DFT results

Q: What does DFT (r2SCAN) give for Hf at the Ti position in tetragonal BaTiO3 (P4mm) (remark: the perfect host is probably unstable at 0 K)?
A: The QTAIM charge of the Hf atom with the defect in the 0 charge state is 2.65 e.

Task: estimate the ωB97M-V//ωB97X-D3(BJ) result for the gas-phase abstraction reaction of MoO2I2 with CH3 to give MoO2I and CH3I (remark: this method missed its lab check on transition metals' reaction enthalpies).
Answer: ΔH_rxn at 298 K 26.5 kJ/mol, Gibbs free energy of reaction at 100 °C and 1 bar 17.1 kJ/mol, Gibbs free energy of reaction at 200 °C and 1 bar 14.9 kJ/mol, Gibbs free energy of reaction at 300 °C and 1 bar 12.9 kJ/mol and Gibbs free energy of reaction at 400 °C and 1 bar 11.0 kJ/mol